ωB97X-D3(BJ) run on transition state of the gas-phase silylation IrCp(CO)2 + SiH4 → Ir(SiH3)(CO)2 + CpH, singlet path, step 1 of 2 finished: Ir-C bond length (bond that breaks during the reaction) = 2.13 Å, Mayer bond index of the Ir-C bond that the reaction cleaves = 1.66, H-Si bond length (bond that breaks during the reaction) = 1.55 Å, Mayer bond index of the H-Si bond that the reaction cleaves = 0.77, Ir–Si distance (bond formed in the reaction) = 2.78 Å, Mayer bond order of the new Ir–Si bond made by the reaction = 0.25
ωB97M-V/SMD//B3LYP-D4 run on aqueous cleavage of the Hf-O bond of Hf(OH)3-OZr(OH)3 (a cluster model of doped or mixed HfO2) by HCl, 3 further explicit waters, etchant at 1 mol/L, its parts already together, a path on which the metal first binds the new group (remark: this method missed its lab check; includes the metal's uptake of water; the metal may hold too few waters; forms with a further bridge, which can be much lower, were left out) finished: reactant complex (RC) electronic energy relative to infinitely separated reactants = -183.3 kJ mol⁻¹, Eel(TS1, Hf-Cl formation) − Eel(separated reactants) = -152.1 kJ mol⁻¹, electronic energy of the pre-cleavage intermediate bearing a new non-water ligand on the metal, referenced to the free reactants = -201.4 kJ mol⁻¹, electronic energy ΔE of the second TS (rupture of the Hf–O bond) measured from the separated reactants = -122.2 kJ mol⁻¹, electronic energy of the product complex relative to the isolated reactants = -161.0 kJ mol⁻¹
DFT-r2SCAN run on O-site vacancy in amorphous quaternary In–Ga–Zn–O, In:Ga:Zn = 5:1:6, mean over sites (remark: a learned potential made the glass; not checked against measurements; the RPA puts such levels lower in energy; leaves out sites that trap nothing, so probably too deep for the whole film; some of its traps are shallow in r2SCAN, and may ionise in a larger cell) finished: transition level (0/+2) below Ec = -0.42 eV, trap depth below EC of the (+2/0) level, after any downhill migration hop in each charge state = -0.60 eV, +2/0 charge transition level below the conduction-band edge, without any site change between charge states = -0.31 eV
DFT-r2SCAN run on low-density amorphous structure of InGaZnO4 at 5.24 grams per cubic centimetre, interstitial H (charge 0; as H on metal; nearest metals Zn at 1.7 Å, Zn at 2.3 Å, Zn at 2.9 Å, Ga at 3.1 Å and In at 3.4 Å) (remark: not checked against measurements; a learned potential made the glass; this form is never the stable one in HSE06) finished: square root of the second central moment of the full EPR spectrum due to In, Ga and H hyperfine interactions = 19.2 mT, residual In, Ga and H hyperfine-induced ESR width without the dominant nucleus (SD of the full spectrum about its centre) = 4.3 mT, spin PR (fraction of the ~170-atom supercell) = 0.030
ωB97X-D3(BJ) run on gaseous AsH(NMe2)⁺, singlet, cation of: (dimethylamido)hydridoarsenic finished: net atomic charge of arsenic in the Hirshfeld scheme = 0.58 e, charge from Hirshfeld population analysis on the lone H bound to the central As = 0.04 e, sum of Hirshfeld atomic charges in the dimethylamido ligand = 0.38 e
r2SCAN + a wind-force scattering model run on niobium metal [Im-3m, no. 229], exchange of a solute Fe atom with a neighboring Nb vacancy, 2.86 Å jump with fractional vector 0.5, 0.5, 0.5 (remark: this method missed its lab check; its sign is often wrong in transition metals) finished: electromigration wind-force coefficient K, Z*_wind × ρ, with j parallel to the jump vector (negative = force in the direction of electron flow) = 76 uOhm cm
PBEsol ΔSCF on r2SCAN+rVV10 geometries run on bare MgO (100) substrate, N atom (bonded to 2 C and Hf, and to Mg of the surface; N-C 1.46 Å, N-Hf 2.07 Å, N-surface Mg 2.42 Å) of intact adsorbed Hf(NMe2)4, coverage 0.71 per nm² (remark: its lab check passed, but had no case like this) finished: N 1s core-electron binding energy (CEBE) from the adsorbate-free substrate's vacuum level on a scale anchored to one measured line = 402.94 eV
HSE06+rVV10 on r2SCAN+rVV10 geometries run on single Sb atom on a pristine 2D GaSe sheet, one monolayer thick and freestanding (remark: not checked against measurements; assumes that the spin changes freely) finished: permeation barrier across the sheet, referenced to the landing site = 1.05 eV
RPBE on rev-vdW-DF2 geometries run on one Sr atom on free-standing pristine monolayer 1H-TaS2 (remark: the same calculation in r2SCAN+rVV10 missed its lab check) finished: adsorption energy at the most stable site, relative to the isolated atom (positive = bound) = 4.11 eV, energy at the penetration transition state, referenced to the free atom = 2.45 eV
r2SCAN with half a core hole run on amorphous In-Ga-Zn oxide (In:Ga:Zn = 2:2:1), O atom (of a hydroxyl; neighbours Ga at 1.89 Å (which has 4 O), Zn at 2.15 Å (5 O); H at 0.967 Å; 0.97 Å from the defect) at interstitial H (charge +1; as a hydroxyl; nearest metals Ga at 2.3 Å, Zn at 2.6 Å, Ga at 2.9 Å, In at 3.1 Å and Ga at 3.2 Å), 1 eV broadening, energy scale calibrated to ZnO's measured peak (remark: such values missed their lab check; a learned potential made the glass; includes a lasting rearrangement of the glass) finished: oxygen K-edge photoabsorption onset (defined by σ reaching 0.25 Mb) = 533.80 eV, centroid energy of the O K-edge absorption spectrum between 528 and 548 eV = 540.02 eV, O K-edge NEXAFS peak position (1st of 2) = 536.6 eV, E_peak (O K-edge XAS, 2nd of 2 peaks) = 540.7 eV
DD-RSH-CAM run on rutile magnesium fluoride, arsenic interstitial finished: nearest-neighbour distance dNN of As (neighbour: Mg), charge -2 = 2.47 Å, nearest-neighbour distance dNN of As (neighbour: Mg), charge -3 = 2.42 Å
r2SCAN+rVV10 run on bare Pt(111), reaction MoO2Cl2 → MoO2Cl* + Cl* at a full inhibitor layer of trimethoxy(propyl)silane (bound by Si(nPr)(OMe)3 → SiC6H15O3* + ½ H2; 1.8 per nm²), less one molecule per cell,, 1.67 nm² cell (remark: an unconfirmed saddle) finished: Bader net atomic charge of the reacting Mo at the saddle point = 2.21 e, Bader net atomic charge of the reacting Cl at the saddle point = -0.43 e
DFT (LDA) run on zinc blende GaN, stress-free (remark: not checked against measurements) finished: energy relative to the wurtzite-type (B4) structure = 10.8 meV per formula unit
r2SCAN+rVV10 run on clean AlN(11-20) surface, reaction NH3(g) → NH2* + H* (dissociative adsorption; NH2 goes to the Al atom and H to the N atom) at two bonded surface atoms (bare Al and bare N), 1.07 nm² cell finished: R(N-Al) in the transition-state geometry, new bond = 1.89 Å, R(H-N) in the transition-state geometry, new bond = 1.32 Å, TS bond length of the N–H bond that is cleaved = 1.36 Å, lower bound on the imaginary vibrational wavenumber of the transition state = 1420 cm^-1
r2SCAN+rVV10 run on in-layer Li interstitial defect in free-standing ML 2H-MoTe2 (remark: the same atoms are lower as another defect; not checked against measurements) finished: binding energy of the free neutral atom to the sheet (positive if bound) = 0.48 eV
ωB97M-V/SMD//B3LYP-D4 with no outer waters run on aqueous-phase [Mg(H3SiO4)(H2O)5]+, octahedral, singlet, ligand bound by 1 O, protonated at O ×3; ligand, in any protonation state: silicate finished: HOMO level = -10.547 eV, orbital energy of the possibly diffuse LUMO = 0.391 eV, solvation free energy (continuum model) = -356.4 kJ mol⁻¹, μ about the COM = 14.71 D
r2SCAN+rVV10 with HSE06 band edges run on γ-InSe [R3m], Sn on Se's site, on the 3a site with 3 In neighbours at a mean 2.65 Å (remark: a charge may not be stable) finished: double acceptor level (-2/-1) above Ev = 1.13 eV, double acceptor level (-2/-1) below Ec = 0.03 eV
HSE06 on r2SCAN geometries run on silicon [Fd-3m, no. 227], Si-site Fe impurity at the Frank partial bounding an extrinsic stacking fault, Burgers vector 1/3⟨111⟩, line along ⟨110⟩, fault plane (111), core structure: 5/7 ring, with every atom fourfold, one defect per 15.4 Å of line (remark: not checked against measurements) finished: most stable charge state at the dislocation core with the Fermi level at mid-gap = 0.00 e, thermodynamically stable defect charge state in bulk, midgap Fermi level = -1 e, Fermi level above the bulk VBM at which the defect in the bulk changes between charge states +1 and 0 = 0.11 eV, Fermi level above the bulk VBM at which the defect in the bulk changes between charge states 0 and -1 = 0.40 eV
DFT-r2SCAN run on Cu [Fm-3m], B-S pair (interstitial B and S on Cu's site), 108-site supercell, 3.45 Å apart, sharing no host neighbours, B beside 6 Cu finished: change in relaxation volume upon pair formation = 1.2 Å3, maximum host-atom displacement = 0.17 Å, QTAIM atomic charge q(B) = -0.27 e, shortest B-Cu interatomic distance = 1.94 Å, QTAIM atomic charge q(S) = -0.73 e, shortest S-Cu interatomic distance = 2.35 Å
r2SCAN+rVV10//rev-vdW-DF2 run on CoAl deposition via CoH(PF3)4(g) + AlH(CH3)2(g) → CoAl(s) + 4 PF3(g) + 2 CH4(g) (remark: this method missed its lab check, putting depositions too far uphill) finished: reaction energy (electronic) = -0.18 eV, reaction free energy at 200 °C with each gas at 1 bar = -2.86 eV, reaction free energy at 300 °C with each gas at 1 bar = -3.39 eV, reaction free energy at 400 °C with each gas at 1 bar = -3.91 eV
BEEF-vdW on rev-vdW-DF2 geometries run on anatase-type TiO2 with a clean exposed (101) plane, ordered monolayer of the carboxylic acid C7H6O2 (R-COOH → RCOO* + H*, R = phenyl, H* on a surface anion), 5.17 molecules per nm², 2 per cell (remark: this kind of calculation missed its lab check; such changes were mostly too negative; protons moved, so the layer isn't quite the equation's product) finished: change in work function after coating, taken as the vacuum-level step with band bending neglected = -2.09 eV
a collision-limit estimate on PBE0-D3(BJ) run on the gas-phase reaction AlH2(OH) → AlH2 + OH (remark: not checked against measurements) finished: log₁₀ of the upper-bound high-pressure-limit rate coefficient in s⁻¹ at 200 °C = -39.6, log₁₀ of the upper-bound high-pressure-limit rate coefficient in s⁻¹ at 300 °C = -29.7, log₁₀ of the upper-bound high-pressure-limit rate coefficient in s⁻¹ at 400 °C = -22.7
ωB97X-D3(BJ) run on gaseous AuH, name: gold monohydride finished: zero-point vibrational energy (ZPVE) = 0.139 eV, vibrational constant ωe = 2236 cm^-1
rev-vdW-DF2 run on (0001)-oriented α-Al2O3 with a hydroxylated surface (15.3 bridging OH sites/nm²), band of the antisymmetric C-H stretch of CH3 bonded to N (the lower in wavenumber of 2 such; 2 modes per cell) at the reacting site after the step O-H* + SiMe2(NMe2)2 → O-SiMe2(NMe2)* + HNMe2, 1.4 nm² cell (remark: not checked against measurements; the product may have lower forms) finished: infrared band strength per cell for out-of-plane polarisation = 8.9 km/mol
CCSD(T)//PBE0-D3(BJ) run on gas-phase reaction Al(tBu)3 + HF → Al(tBu)2F + isobutane finished: 298 K reaction enthalpy = -221.5 kJ mol⁻¹
r2SCAN+rVV10 run on rearranged form of amorphous SiO2 with OH, after replacing 2.8 OH per nm² by Cl, reaction OH(surface) + HCl(g) → Cl(surface) + H2O(g), 1.45 nm² cell (remark: not checked against measurements; a rebuilt layer, which a real surface needn't reach; one patch of a glass that a learned potential made) finished: mean reaction energy between zero coverage and this coverage = 0.21 eV, mean ΔE_rxn from 1.4 nm⁻² up to this coverage = 0.23 eV
r2SCAN+rVV10 run on amorphous SiO2 with one OH group to six Si (modelled as Si36O75H6), reaction Si-OH + H2O → Si-OH + H2O of one molecule with one Si-OH bond, at one 1.62 Å bond picked for a low transition state, with the attacked Si bonded to 4 O, and the leaving O to 1 H and 1 Si at an angle of 114° to the bond (remark: the glass is a bond-switching model; the highest of 2 saddles) finished: calculated electronic gap of the cell at k = 0 in the transition state (TS) = 5.65 eV
PBEsol + Boltzmann transport with a constant mean free path run on TaMoN [P4/nmm, no. 129], r2SCAN structure (remark: the same calculation in r2SCAN missed its lab check; the lattice has imaginary phonons at 295 K in one or more functionals; so anisotropic that a polycrystal's value can lie far from the mean) finished: ordinary Hall coefficient R0 at 295 K in a weak field parallel to a (negative for electron-like carriers) = -3.50 ×10⁻¹⁰ m³/C, ordinary weak-field Hall coefficient at 295 K with the field along the c axis (negative for electron-like carriers) = -1.42 ×10⁻¹⁰ m³/C, ordinary RH at 295 K (low-field limit, directional average, negative if electron-like) = -2.81 ×10⁻¹⁰ m³/C
HSE06 on r2SCAN+rVV10 geometries run on freestanding ZrO2 membrane with (001) faces and 6 cation layers, derived from the polar oIII polymorph (Pca2_1), polar axis c, bare, faces named by its polarization as cut (remark: not checked against measurements; the film left that phase as it relaxed, and what it became depends on the search) finished: slab energy in excess of the bulk crystal divided by the total area of both surfaces = 1.455 J/m^2, energy above the bulk monoclinic (P21/c) polymorph = 466.7 meV per cation, vacuum level on the side the polarization points toward minus that on the opposite side = 0.00 eV
ωB97M-V//ωB97X-D3(BJ) run on gas-phase dissociation GaH3(OMe2)⁺ → GaH2(OMe2) + H⁺ (remark: not checked against measurements) finished: dissociation energy at 0 K = 8.05 eV
ωB97M-V//ωB97X-D3(BJ) run on gaseous TiF3(AsH3), name: (arsine)trifluorotitanium (remark: not checked against measurements) finished: EA_ad = 0.87 eV
HSE06 on r2SCAN geometries run on amorphous In-Ga-Zn oxide (In:Ga:Zn = 1:3:6), Ga atom (bonded to 4 O at 1.80 to 1.91 Å), defect-free, quenched sample 1 (remark: such values missed their lab check; a learned potential made the glass) finished: gallium-71 quadrupolar coupling C_Q = 17.2 MHz